RbLi2I2Br in Pnma
functional: r2SCAN+rVV10
incompressibility: 12 GPa

ordered BeTe0.5Se0.5 in Pna21
functional: r2SCAN+rVV10
crystallographic density D_x: 4.75 g/cm³
decomposition energy (negative if stable): 32 meV/atom
energy of cohesion: 3.92 eV atom⁻¹

LiGaSiAs2Te in Cc
functional: r2SCAN+rVV10
elastic shear modulus: 26 GPa
Young's modulus E: 67 GPa

Sr9O7 in R-3m
functional: r2SCAN+rVV10
average volume per atom: 20 Å³/atom

(100)-oriented CoRhP surface in F-43m, spin-unpolarized
functional: r²SCAN
surface energy per unit area: 2.1 J m⁻²

NaGa3(N3)N3 in Pmn21
functional: GW (G₀W₀@r2SCAN)
theoretical E_gap: 3.8 eV

(0001)-oriented SnPo surface in R3m
functional: r2SCAN+rVV10
remark: may be polar
surface energy per unit area: 0.4 J m⁻²

K2TaSbO6 in R3
functional: r²SCAN
incompressibility: 79 GPa

Cu5Zn4Al in R-3m, start: r²SCAN
functional: G₀W₀@r2SCAN
G0W0 electron lifetime at 2 eV: 26.5 fs
G₀W₀ IMFP for 2 eV electrons: 27.1 nm
hot-hole lifetime at 2 eV (G0W0): 15.8 fs
hole λ_inel (2 eV, G₀W₀): 11.0 nm
G₀W₀ IMFP for 5 eV electrons: 5.0 nm

TlGaO2 in C2
functional: r2SCAN+rVV10
enthalpy of formation: -1.6 eV atom⁻¹

LuSbS3 in Pnma, temperature: 300
functional: Boltzmann equation in PET-MAD, on a structure that the potential relaxed and DFT didn't
coherence fraction κ_C/κ_L at 300 K (MLIP, BTE): 3.66 %
relative contribution of four-phonon processes to the scattering of heat-carrying modes at 300 K, from the Boltzmann transport equation with a machine-learned potential: 8.6 %
Λ at κ_cum/κ_L = 0.5 (MLP-based phonon BTE, 300 K): 43.3 nm
lattice thermal conductivity along the a axis at 300 K from the Boltzmann transport equation with a machine learning interatomic potential: 1.71 W/m·K
κ_ph,b (300 K, MLIP + BTE): 6.51 W/m·K
κ_L along c at 300 K (MLIP-BTE): 1.23 W/m·K

Ga2GeSe in I-42d
functional: HSE06
theoretical smallest direct gap: 1.28 eV